Simulation summary

r2SCAN+rVV10 gives Fe incorporated on the Au sublattice in A15 Ta3Au (space group Pm-3n, No. 223) (1 in every 8 substituted) (remark: doubtful: it includes the strain energy of another functional's geometry) a substitutional energy of 0.23 eV. r²SCAN gives Ru incorporated on the In sublattice (site 4 of 4) in orthorhombic In6P5As (space group Pmm2, No. 25) (1 in every 12 substituted) a substitutional energy of 1.81 eV. r²SCAN gives Ta incorporated on the Zr sublattice in orthorhombic Zr2CuAl5 intermetallic (space group Pbam, No. 55) (1 in every 8 substituted) a substitutional energy of 1.05 eV. PBEsol predicts that Ta incorporated on the Cu sublattice in stannite Cu2ZnGeTe4 (1 in every 8 substituted) has a substitutional energy of 2.09 eV. r²SCAN predicts that Re incorporated on the Cd sublattice in wurtzite CdS (space group P63mc, No. 186) (1 in every 18 substituted) (remark: doubtful) has a substitutional energy of 4.45 eV. PBEsol predicts that Bi incorporated on the Ti sublattice in Ni3Sn-type Ti3In (1 in every 18 substituted) has a substitutional energy of 0.69 eV. PBEsol gives vanadium incorporated on the Al sublattice in Rh2O3(II)-type Al2O3 (1 in every 16 substituted) a substitutional energy of 2.51 eV. BEEF-vdW predicts that Cd incorporated on the Hg sublattice (site 2 of 2) in trigonal Hg2Zn4S3Se3 (space group P3m1, No. 156) (1 in every 8 substituted) has a substitutional energy of -1.26 eV. PBEsol predicts that Y incorporated on the Gd sublattice in orthorhombic gadolinium lanthanum oxide GdLa3O (space group Cmmm, No. 65) (1 in every 6 substituted) has a substitutional energy of 0.00 eV. PBEsol predicts that P incorporated on the C sublattice in hexagonal Sc4C2SSe (space group P-6m2, No. 187) (1 in every 8 substituted) has a substitutional energy of -1.40 eV. PBEsol predicts that Al incorporated on the Pb sublattice in α-PbO2 (1 in every 8 substituted) has a substitutional energy of -3.27 eV. SevenNet-0+D3(BJ) (machine-learned potential) gives Ti substituting for Sc in Ba2ScAgO4 (space group P4/mmm) (1 in 4) a substitutional energy of -0.51 eV. r²SCAN gives Ca incorporated on the Mg sublattice in monoclinic magnesium cadmium zinc oxide MgCdZnO3 (space group C2/m, No. 12) (1 in every 6 substituted) a substitutional energy of -0.67 eV. PBEsol gives Mg incorporated on the Na sublattice (site 1 of 2) in tetragonal sodium selenide NaSe2 (space group I-42d, No. 122) (1 in every 16 substituted) (remark: doubtful) a substitutional energy of -0.03 eV. LDA predicts that Cd incorporated on the Ag sublattice in tetragonal W4Ag intermetallic (space group I4/m, No. 87) (1 in every 5 substituted) (remark: doubtful: it includes the strain energy of another functional's geometry) has a substitutional energy of -0.27 eV. optPBE-vdW gives P substituting for Sb in In3Ga3As5Sb (space group Pmm2) (1 in 4) (remark: doubtful: it includes the strain energy of another functional's geometry) a substitutional energy of -0.46 eV. PBEsol predicts that O incorporated on the F sublattice (site 1 of 3) in monoclinic copper zinc fluoride CuZnF5 (space group C2/c, No. 15) (1 in every 20 substituted) (remark: not the ground state; doubtful) has a substitutional energy of 2.55 eV. r²SCAN predicts that Al incorporated on the In sublattice in tetragonal Mg2NbRh4In intermetallic (space group P4/mmm, No. 123) (1 in every 4 substituted) has a substitutional energy of -0.95 eV. PBEsol gives Rb incorporated on the Na sublattice in orthorhombic sodium cadmium bromide Na2CdBr4 (space group Cmmm, No. 65) (1 in every 8 substituted) a substitutional energy of -0.09 eV. SCAN+rVV10 gives Cd incorporated on the Al sublattice (site 1 of 2) in monoclinic gallium aluminum phosphide Ga2AlP3 (space group Pm, No. 6) (1 in every 4 substituted) (remark: doubtful: it includes the strain energy of another functional's geometry) a substitutional energy of 2.27 eV. PBEsol predicts that Au incorporated on the Co sublattice in CsCl-type CoSi (1 in every 16 substituted) has a substitutional energy of 3.28 eV. r2SCAN+D3(BJ) predicts that Te substituting for Se (next to 3 Hf) in Hf2ZrS4Se2 (space group P3m1) (1 in 8) has a substitutional energy of 0.97 eV. rVV10 predicts that Bi incorporated on the Mo sublattice (next to 6 S) in monoclinic NbMo3S7Se (space group Pm, No. 6) (1 in every 6 substituted) has a substitutional energy of 4.73 eV. r²SCAN gives Rb incorporated on the Cs sublattice in trigonal CsNO2 (space group P3121, No. 152) (1 in every 9 substituted) a substitutional energy of 0.11 eV. SCAN+rVV10 predicts that In incorporated on the Al sublattice (site 6 of 10) in trigonal AgAl5 intermetallic (space group P3m1, No. 156) (1 in every 40 substituted) (remark: doubtful: it includes the strain energy of another functional's geometry) has a substitutional energy of 0.54 eV. r2SCAN+rVV10 predicts that Al incorporated on the Ga sublattice (site 2 of 2) in tetragonal VGa3 intermetallic (space group I4/mmm, No. 139) (1 in every 27 substituted) has a substitutional energy of -0.26 eV. PET-OMat-S (machine-learned potential) gives Li incorporated on the Si sublattice in tetragonal tantalum silicide Ta2Si (space group I4/mcm, No. 140) (1 in every 8 substituted) a substitutional energy of 2.59 eV. r²SCAN predicts that Zr incorporated on the Hf sublattice (site 1 of 2) in rhombohedral hafnium titanium nitride Hf5TiN6 (space group R32, No. 155) (1 in every 20 substituted) has a substitutional energy of -0.04 eV. MS-PBEl predicts that Nb incorporated on the Zr sublattice (13-fold site) in tetragonal Zr3AgZn2 intermetallic (space group P4/mmm, No. 123) (1 in every 12 substituted) (remark: doubtful: it includes the strain energy of another functional's geometry) has a substitutional energy of 0.80 eV. SevenNet-l3i5 (machine-learned potential) predicts that F substituting for O (next to 2 Ti) in Ba3Ti2PbO9 (space group P-3m1) (1 in 18) has a substitutional energy of -1.80 eV. OFR2 gives Ti incorporated on the Ta sublattice (site 1 of 2) in rhombohedral Ta4Mo3 intermetallic (space group R-3m, No. 166) (1 in every 16 substituted) (remark: doubtful: it includes the strain energy of another functional's geometry) a substitutional energy of 0.22 eV. r2SCAN+rVV10 gives Sc substituting for Ti (site 2 of 2) in Ti8GaC4 (space group C2/m) (1 in 16) a substitutional energy of 0.28 eV.